Formula  Symmetry  System  Functional  Remark  Result
SiGe:In (F-43m, N_In = 2.2×10²⁰ cm⁻³, 0.926% of Ge sites)  -  ordered alloy phase, periodic dopants in the neutral charge state, undoped r2SCAN lattice vectors, spin-orbit effects omitted  DFT (r2SCAN)  the same calculation in HSE06 missed its lab check  calculated change in the band gap (undoped host with as many holes in jellium) 0.005 eV; optical effective mass (undoped host with as many holes in jellium) 0.288 m_e; unscreened plasma energy (undoped host with as many holes in jellium) 1.02 eV
the reaction Ti(C6H6)2* → Ti(C6H6)* + C6H6* on Si-terminated TiSi(210) (axes b < c < a)  -  -  harmonic transition-state theory on RPBE//rev-vdW-DF2  DFT didn't follow the whole path  log10 of the forward rate constant in s⁻¹ (200 °C) 1.1; log10 of the forward rate constant in s⁻¹ (300 °C) 3.1; log10 of the forward rate constant in s⁻¹ (400 °C) 4.4; log10 of the backward rate constant in s⁻¹ (300 °C, per site at unit coverages) -1.6; log10 of the reaction probability per collision from the gas (300 °C) -14.9
reaction MoO2(acac)2(g) + chd(g) → Mo(s) + C6H6(g) + 4 CH3CHO(g) + 2 CO(g)  -  acac: acetylacetonate, chd: 1,3-cyclohexadiene  CCSD(T) with measured sublimation enthalpies  -  reaction enthalpy at 298 K 3.10 eV
hexagonal YNiIn  P-62m  relaxed using the r2SCAN functional  LAK + Boltzmann transport with a constant mean free path  the same calculation in r2SCAN missed its lab check; so anisotropic that a polycrystal's value can lie far from the mean  apparent carrier density from the size of the mean Hall coefficient at 295 K 2.71 ×10²² cm⁻³; Hall mobility at 295 K per nm of mean free path 1.67 cm²/(V s)